{"formula": "MgFe2", "sg": "#194", "xc": "r2SCAN+rVV10", "DOS within ~0.4 eV of E_F [states/eV per atom]": 0.675, "electron spin polarization in an energy window around E_F [%]": -50.44, "maximum site-projected spin moment [μB]": 2.738}
{"formula": "Pb2UCoO6", "sg": "Fm-3m", "xc": "DFT-PBEsol", "remark": "doubtful", "average distance from each atom to its closest neighbor [Å]": 2.177, "unit-cell edge length a [Å]": 8.146, "mean bond length at the Pb site for 12-fold coordination [Å]": 2.880}
{"formula": "PdSnSe4", "sg": "C2/m", "case": "sheet, 1 layer", "xc": "HSE06+D3", "calculated band gap [eV]": 1.22}
{"formula": "ZrTaC2", "sg": "#156", "case": "Sc(Ta) center (site 2 of 3), 1 of 9 replaced", "xc": "DFT (r2SCAN)", "ΔE_sub [eV]": -0.61}
{"formula": "Bi2O2Se", "sg": "I4/mmm", "case": "Te substituting for Se, 1 in 5", "xc": "DSH", "calculated largest E_g near the Fermi energy [eV]": 0.942, "calculated energy gap between occupied and unoccupied states [eV]": 0.942}
{"formula": "MgCd2S2Te", "sg": "#156", "case": "(11-20) slab, thickness t = 6.4 Å", "xc": "HISS+SOC", "remark": "doubtful: it includes the strain energy of another functional's geometry", "surface energy σ [J m-2]": 0.38}
{"formula": "Ba4SrAu2O8", "sg": "I4/mmm", "case": "neutral Sr interstitial, 30-atom cell", "xc": "r2SCAN0", "remark": "doubtful", "calculated largest E_g near the Fermi energy [eV]": 1.925}
{"formula": "NaO (disodium peroxide)", "sg": "#71", "case": "(010) slab, thickness t = 19.4 Å", "xc": "HISS", "electron affinity [eV]": 1.60}